Computed values

LaRhPdSn2 in P21/m was studied in DFT-r2SCAN, where its average atomic basin volume of lanthanum from Bader analysis equals 23.1 Å3, its average atomic basin volume of rhodium from Bader analysis equals 23.3 Å3, its average atomic basin volume of palladium from Bader analysis equals 21.6 Å3 and its average atomic basin volume of tin from Bader analysis equals 21.9 Å3. CuNiTe4 in C2/m was studied in DFT-r2SCAN, where its unsigned quadrupole coupling constant (QCC) of Ni equals 2.02 MHz and its highest-frequency Ni NQR line equals 1.01 MHz. Within DFT-r2SCAN, BaPt(AsO₄)₂ in C2/m is found to have a hull distance of 21 meV per atom, a cohesive energy of 4.59 eV atom⁻¹, a volumetric mass density of 5.82 g/cm3 and a formation energy with SOC of -1.580 eV atom⁻¹. Ca₂TaWO₆ in P2₁/m was studied in DFT-HSE06, where its largest sphere-integrated W moment magnitude equals 1.27 μB. RhPd₃Pt₈ in P1 was studied in DFT-r2SCAN, where its total magnetic moment per atom equals 0.41 μB/atom. Within DFT-r2SCAN, RbZnBe₃F₉ in P-6c2 is found to have a ⟨q_Bader⟩(Rb) of 0.94 e, a ⟨q_Bader⟩(Zn) of 1.56 e, a ⟨q_Bader⟩(Be) of 1.79 e and a ⟨q_Bader⟩(F) of -0.87 e. ZrRuAl₃ in Pm-3m was studied in DFT-r2SCAN, where its formation energy equals -0.63 eV atom⁻¹. Rb₃GdI₄Br₂ in C2 was studied in DFT-HSE06, where its computed electronic band gap equals 4.52 eV. Within r2SCAN+rVV10 shifted to the HSE06 gap, C16H16BrNO4 in Cc is found to have a RI at 589 nm (vibration direction 10° from a) of 1.63, a refractive index n for 589 nm light polarised at 31° to the c axis of 1.85 and a refractive index along the b axis at 589 nm of 1.96. Cr(Se₂O₅)(HSeO₃) in Pnma was studied in r2SCAN+U, where its unsigned quadrupole coupling constant (QCC) of H equals 0.277 MHz and its highest-frequency H NQR line equals 0.215 MHz. Within r2SCAN shifted to the HSE06 gap, orthorhombic perovskite KCaF₃ is found to have a static refractive index n(0) of 1.41, a high-frequency dielectric constant ε∞ of 1.99, an optical constant n at 589 nm of 1.42, a Δn (long-wavelength limit) of 0.001, a Δn at 589 nm of 0.001 and an Abbe number of 100. When KCaF3 (Pnma) is measured, the refractive index is 1.388 (at 589 nm). Within r2SCAN+SOC, Ca₅Sb₂As₂ in Cmce is found to have a spin-orbit-induced spin splitting in the valence band of 0.00 meV, a valence-band linear Rashba/Dresselhaus spin-splitting coefficient of 0.00 eV Å, a magnitude of the conduction-band spin splitting of 0.00 meV and a spin-splitting parameter α of the conduction band of 0.00 eV Å. Within DFT-r2SCAN, LaNiAl in Pnma is found to have a main component Vzz of the EFG tensor at La of 12.3 ×10²¹ V/m², an electric field gradient asymmetry η at the lanthanum nucleus of 0.08, an unsigned quadrupole coupling constant (QCC) of La of 61.2 MHz, a highest-frequency La NQR line of 13.1 MHz, a main component Vzz of the EFG tensor at Ni of 7.55 ×10²¹ V/m² and an electric field gradient asymmetry η at the nickel nucleus of 0.19. Within DFT-r2SCAN, LaAgW2O8 in C2/m is found to have a number of electrons in occupied 4d states per Ag atom of 9.9, a VBM-referenced center of mass of the occupied Ag 4d partial DOS of -1.13 eV, a number of electrons in occupied 5d states per La atom of 1.0, a VBM-referenced center of mass of the occupied La 5d partial DOS of -3.56 eV, a number of electrons in occupied 4f states per La atom of 0.2 and a VBM-referenced center of mass of the occupied La 4f partial DOS of -2.52 eV. C₂₀H₆F₁₀N₂ in P-1 was studied in r2SCAN+rVV10, where its average atomic basin volume of carbon from Bader analysis equals 8.7 Å3, its average atomic basin volume of hydrogen from Bader analysis equals 5.9 Å3, its average atomic basin volume of nitrogen from Bader analysis equals 15.8 Å3 and its average atomic basin volume of fluorine from Bader analysis equals 14.7 Å3. Within r2SCAN shifted to the HSE06 gap, Li6Si2O7 in P-421m is found to have a static refractive index n(0) of 1.58, a high-frequency dielectric constant ε∞ of 2.49, an optical constant n at 589 nm of 1.59, a Δn (long-wavelength limit) of 0.003, a Δn at 589 nm of 0.004 and an Abbe number of 72.